Formula, Space group, Theory, Remark, net magnetization [μB/atom]
Al5Se8, P-4, r2SCAN+rVV10, the magnetic order is undecided, 0.08
trigonal W₄As₂Se₁₁, P3, r2SCAN+rVV10, -, 0.00
orthorhombic Cd₄Ba₉Sb₈Te, Pmc2₁, r2SCAN+rVV10, -, 0.00
tetragonal Rh₂ScTmTe₂, I4̄2d, r2SCAN+rVV10, 4f moments left out, 0.00